{"formula": "Ba3SrRu2O9", "sg": "C2/c", "xc": "DFT-r2SCAN", "F_vib including zero-point energy at 50 K [meV/atom]": 53, "F_vib including zero-point energy at 100 K [meV/atom]": 50, "F_vib including zero-point energy at 200 K [meV/atom]": 35, "F_vib including zero-point energy at 298 K [meV/atom]": 12, "F_vib including zero-point energy at 600 K [meV/atom]": -98, "F_vib including zero-point energy at 1000 K [meV/atom]": -301}